{"compound": "monoclinic MgZnGa", "space_group": "C2/m, no. 12", "method": "HSE06", "remark": "doubtful: it includes the strain energy of another functional's geometry", "formation energy [eV per atom]": -0.10}
{"compound": "orthorhombic Ba2AgIn7", "space_group": "C222, no. 21", "system": "substitutional Sn on the In site (site 1 of 5), 1/21 substitution", "method": "r2SCAN", "substitution energy [eV]": 0.15}
{"compound": "C40 NbSi2", "space_group": "P6222", "system": "(0001) surface, 13.1 Å film", "method": "r²SCAN+rVV10", "density of states within about 0.2 eV of the Fermi level [states/eV per atom]": 0.608}
{"compound": "V5Ru6Zn", "space_group": "Cmmm", "method": "r2SCAN", "volume [Å³ per atom]": 13.3}
{"compound": "monoclinic ScPtAg", "space_group": "P21/m, no. 11", "method": "r2SCAN", "density of states within about 0.4 eV of the Fermi level [states/eV per atom]": 0.480}
{"compound": "monoclinic Rh2Pt5 (001) surface", "space_group": "C2/m, no. 12", "system": "6.1 Å thick layer", "method": "r2SCAN", "work function [eV]": 5.12}
{"compound": "monoclinic potassium hexabromoiridate(IV)", "space_group": "C2/m, no. 12", "system": "(001) surface, 17.8 Å thick layer", "method": "PBEsol", "magnetic moment [μB per atom]": 0.10}
{"compound": "orthorhombic La2Rh3PtP4", "space_group": "C222, no. 21", "system": "neutral antisite Pt on the Rh sublattice (4-fold site), supercell of 30 atoms", "method": "r²SCAN+SOC", "density of states within about 0.4 eV of the Fermi level [states/eV per atom]": 0.424}
{"compound": "orthorhombic U2CoPtSn", "space_group": "Pmc21, no. 26", "method": "MS0", "remark": "doubtful", "computed band gap [eV]": 0.00}
{"compound": "Al6N5P", "space_group": "P31m", "system": "neutral N vacancy (site 2 of 2), 36-atom cell", "method": "HSE06", "computed widest gap near the Fermi level [eV]": 1.999, "computed gap between filled and empty levels [eV]": 0.763, "net spin moment of the cell [μB]": 1, "largest spin moment on one atom [μB]": 0.080}
{"compound": "rhombohedral CaHgBr2", "space_group": "R-3m, no. 166", "method": "HSE12s+SOC", "electron effective mass [electron masses]": 0.45}
{"compound": "tetragonal Y3Rh2Sn", "space_group": "P4/mmm, no. 123", "method": "PBEsol", "lowest optical phonon at the zone centre (negative if imaginary) [cm⁻¹]": 58.33}
{"compound": "cubic Mg3Au4Sn", "space_group": "Im-3m, no. 229", "system": "substitutional Sb on the Sn site, 1/4 substitution", "method": "r2SCAN", "substitution energy [eV]": 0.46}
{"compound": "Co9PdB4P2", "space_group": "C2/m", "system": "far pair", "method": "r²SCAN+rVV10", "density of states within about 0.4 eV of the Fermi level [states/eV per atom]": 0.569, "spin polarisation near the Fermi level [%]": -33.14, "net spin moment of the cell [μB]": 19.39, "largest spin moment on one atom [μB]": 1.130}
{"compound": "ZrTi7C4", "space_group": "Pm", "system": "neutral Ti vacancy (site 3 of 5), 36-atom cell", "method": "r2SCAN", "mean outward shift of the defect site's first shell of neighbours [Å]": 0.132, "largest shift of a host atom [Å]": 0.201}
{"compound": "tetragonal Pb7SeTe6", "space_group": "I4/mmm, no. 139", "system": "neutral Pb vacancy (site 2 of 4), 28-atom simulation cell, with respect to the elemental phases", "method": "HSE06", "remark": "doubtful: it includes the strain energy of another functional's geometry", "formation energy [eV]": 1.71}
{"compound": "monoclinic La3PdPtGe2", "space_group": "C2/c, no. 15", "method": "PBEsol", "computed band gap [eV]": 0.00}
{"compound": "Ta5NbW6", "space_group": "Immm", "system": "neutral Ta vacancy (site 1 of 3), 24-atom cell, from the pure elements", "method": "PET-MAD-S 1.6 (machine-learned potential)", "formation energy [eV]": 4.79}
{"compound": "tetragonal AgIn3As2S2", "space_group": "P-4m2, no. 115", "system": "neutral In vacancy (next to 4 As), 32-atom simulation cell, with respect to the elemental phases", "method": "PET-OMat-S (machine-learned potential)", "formation energy [eV]": 3.02}
{"compound": "Ti3InAl4N8", "space_group": "P3m1", "method": "mBEEF", "remark": "doubtful: it includes the strain energy of another functional's geometry", "energy of mixing from TiAlN2 and InAlN2 in the P3m1 structure [meV/atom]": 27.67}
{"compound": "hexagonal Sc8Te", "space_group": "P-62m, no. 189", "system": "neutral C at an interstitial site, Te-rich case, periodic cell with 27 atoms", "method": "r2SCAN", "formation energy [eV]": -1.63}
{"compound": "orthorhombic Nb2Pd2Pt", "space_group": "Cmcm, no. 63", "method": "MS-B86bl", "remark": "doubtful: it includes the strain energy of another functional's geometry", "energy of mixing from Nb2Pt3 and Nb2Pd3 in the I4/mmm structure [meV/atom]": 18.75}
{"compound": "orthorhombic MgPd2As (001) surface", "space_group": "Pnma, no. 62", "system": "8.4 Å thick layer", "method": "r2SCAN", "surface energy [J/m²]": 0.99}
{"compound": "monoclinic NbMo3S8", "space_group": "Cm, no. 8", "system": "atomically thin sheet, number of layers: 1", "method": "HSE06+D3(BJ)", "remark": "doubtful: it includes the strain energy of another functional's geometry", "formation energy [eV per atom]": -0.96}
{"compound": "CdCoOS", "space_group": "P4/nmm", "method": "CHGNet 0.3.0 (machine-learned potential)", "bulk modulus [GPa]": 43}
{"compound": "Sb3Te2Se2", "space_group": "C2/m", "system": "S substituting for Te, 8.33% S", "method": "r2SCAN", "remark": "doubtful: the cells may differ in a second way, such as a distortion that only some of them made, so their differences needn't come from the stated change", "density of states within about 0.4 eV of the Fermi level [states/eV per atom]": 0.295}
{"compound": "Ga3PAsSb", "space_group": "P3m1", "system": "neutral As vacancy (site 1 of 2), 36-atom cell", "method": "r2SCAN", "mean outward shift of the defect site's first shell of neighbours [Å]": -0.327, "largest shift of a host atom [Å]": 0.372}
{"compound": "La2Rh2Pd", "system": "slab cut parallel to the (100) plane, slab thickness of about 9 Å, surface indexed in the ordered cell", "method": "PBEsol", "lattice constant a [Å]": 5.608, "lattice constant b [Å]": 8.135, "mean distance to the nearest neighbour [Å]": 2.677, "height between the outermost atoms [Å]": 7.126}
{"compound": "Ba2ScIrO6", "space_group": "Fm-3m", "system": "neutral Sc interstitial, 30-atom cell", "method": "HSE06", "density of states within about 0.4 eV of the Fermi level [states/eV per atom]": 0.037, "spin polarisation near the Fermi level [%]": -75.71, "net spin moment of the cell [μB]": 3, "largest spin moment on one atom [μB]": 0.982}
{"compound": "ScHfTi2Sb2", "space_group": "I4mm", "system": "(100) surface, 9.9 Å film", "method": "r²SCAN+SOC", "work function [eV]": 3.79}
{"compound": "monoclinic NaFeGe2O6", "space_group": "C2/c, no. 15", "system": "neutral Fe vacancy, supercell of 40 atoms", "method": "HSE06", "remark": "not the ground state; doubtful", "computed widest gap near the Fermi level [eV]": 1.007}
{"compound": "cubic Ca2BiO4", "space_group": "Fd-3m, no. 227", "system": "neutral O vacancy, 56-atom simulation cell, with respect to the elemental phases", "method": "LDA", "remark": "doubtful: it includes the strain energy of another functional's geometry", "formation energy [eV]": 1.35}